## Al2PbS4 (Cccm, #66)
DFT-r2SCAN results
K/μ: 1.74
P-wave velocity V_P: 4.24 km/s
v_t: 2.42 km/s
average sound velocity: 2.69 km/s
Debye temperature: 280 K
minimal lattice thermal conductivity (k_min): 0.62 W/m-K